Calculations on the etch step (*O)2SiF2 + HF(g) + HF(g) → (*O)SiF3 + *OH + HF(g) (HF breaking the Si-O back bond, with a second HF as the proton's relay) on α-quartz SiO2(0001) with 9.7 geminal silanols per nm² (1.44 nm² cell) with RPBE//r2SCAN+rVV10 (remark: not checked against measurements; a better way to the gas may need less) yield a desorption energy of the gaseous product of -0.01 eV.